{"compound": "MnCoNiZn", "space_group": "F-43m", "method": "PET-OMat-S (machine-learned potential)", "average volume per atom [Å³ per atom]": 11.8}
{"compound": "La-Ni-Zn compound LaNiZn4", "space_group": "P-6m2", "method": "DFT (PBEsol)", "phonon contribution to the basal-plane electrical resistivity at 300 K [μΩ·cm]": 35.35, "c-axis electron-phonon resistivity at 300 K [μΩ·cm]": 25.12, "λ": 0.540, "electron mean free path at 300 K [nm]": 4.599}